{"compound": "ZrTa2N4", "space_group": "Cmcm, No. 63", "method": "r2SCAN meta-GGA", "electric field gradient Vzz at Zr [×10²¹ V/m²]": -15.8, "ηQ(Zr)": 0.94, "magnitude of e²qQ/h at the Zr site [MHz]": 67.4, "highest pure quadrupole resonance frequency of zirconium [MHz]": 18.0, "electric field gradient Vzz at Ta [×10²¹ V/m²]": -1.91, "ηQ(Ta)": 0.22}
{"compound": "AgGaAt4", "space_group": "I-4", "method": "r2SCAN+rVV10", "mean net atomic charge of Ag from Bader analysis [e]": 0.23, "mean net atomic charge of Ga from Bader analysis [e]": 0.82, "mean net atomic charge of At from Bader analysis [e]": -0.26}